## clean (110) surface of tantalum, C atom (in C14H17Ru; bonded to H, 2 C and Ru; one of 4 alike) of reacted Ru(EtCp)2 (split into C14H17Ru (on Ta) and H (on Ta)), adsorbate coverage of 0.81 per nm²
r2SCAN+rVV10 results
remark: other products may be lower
r(C-H): 1.08 Å
shortest C–C bond length: 1.40 Å
upper end of the C–C bond-length range: 1.42 Å
r(C-Ru): 2.43 Å
height relative to the topmost heavy atom of the surface before adsorption: 4.3 Å

## a-InZnO (In:Zn = 1:1), Zn atom (bonded to 4 O; 3.59 Å from the defect) at an O vacancy (charge +2; the missing O was bonded to 1 In and 2 Zn; nearest metals Zn at 2.0 Å, Zn at 2.1 Å, In at 2.2 Å, Zn at 3.4 Å and Zn at 3.6 Å)
r2SCAN results
remark: not checked against measurements; a learned potential made the glass; without the cell's charged background, about 0.2 eV higher per unit of positive charge; with the core hole its sign may differ
initial-state Zn 1s binding energy relative to the average for zinc in the defect-free film: 0.04 eV
defect-induced initial-state shift in the Zn 1s binding energy of the same atom: -0.08 eV

## AlN (aluminum nitride), complex formed by a C-for-N substitution and an O-for-N substitution, charge -1, spin 1/2, about Cs symmetry, nucleus: N with 4 Al at 1.86 to 1.91 Å, 1.9 Å from the atom with the most spin, mean of 2 alike
HSE06 results
remark: this charge is never the stable one
Np↑ − Np↓ in the atom's PAW sphere: 0.021 electrons

## Ge(100)-(2×1) surface made up of H–Ge–Ge–SH dimers with all SH groups on one side of the row, gain peak (mostly the S-H stretch of weakly hydrogen-bonded SH bonded to Ge) in the infrared difference spectrum (after less before, reacting groups only, field normal to the surface, 20 cm-1 line width) of the step S-H* + Hf(NMe2)4 → S-Hf(NMe2)3* + HNMe2, A_cell = 1.3 nm²
r2SCAN+rVV10 results
remark: not checked against measurements; the product may have lower forms
integrated absorption intensity A gained per cell, as for one IR line of equal height: 3.3 km/mol